Crystal  Space group  Functional  Remark  Harmonic average of the effective mass of holes over crystal directions [mₑ]
Rb6ClBr5  C2/m  DFT-r2SCAN  doubtful  1.252